DFT results

formula, system, method, remark, non-dissociative adsorption energy (negative if bound) [eV]
amorphous Al2O3 with 7.2 OH/nm², "MoCl5 adsorbed on a full inhibitor layer of hexafluoroacetylacetone (enol) (bound by Hhfac + OH* → C5HO2F6* + H2O; 2.7 per nm²), less one molecule per cell,, cell footprint 1.11 nm²", HSE06-D3(BJ)//r²SCAN+rVV10, not checked against measurements; one patch of a glass that a learned potential made; the slab has a lower form, -0.85
a-Si3N4 with 4.3 NH2/nm² and 4.3 NH/nm², "bis(ethylcyclopentadienyl)ruthenium adsorbed on a full inhibitor layer of 2,2,6,6-tetramethyl-3,5-heptanedione (enol) (bound by Hthd + NH2* → C11H19O2* + NH3; 1.7 per nm²), less one molecule per cell,, cell footprint 1.16 nm²", ωB97M-V//r²SCAN+rVV10, not checked against measurements; crowded by its periodic images; one patch of a glass that a learned potential made; the reference layer relaxed to a lower form; the slab has a lower form, -1.21
Cu(111) (clean surface), "tetrakis(dimethylamido)hafnium adsorbed on a full inhibitor layer of ethanol (bound by EtOH → C2H5O* + ½ H2; 4.7 per nm²), less one molecule per cell,, cell footprint 1.48 nm²", optB88-vdW//r²SCAN+rVV10, "not checked against measurements; the inhibitors move aside, over an unknown barrier", -1.00
bare TiN(100), "MoO2Cl2 adsorbed on a full inhibitor layer of butyltrihydroxysilane (bound by Si(nBu)(OH)3 → SiC4H11O3* + ½ H2; 5.6 per nm²), 1.78 nm² cell", r²SCAN+rVV10, not checked against measurements, -0.39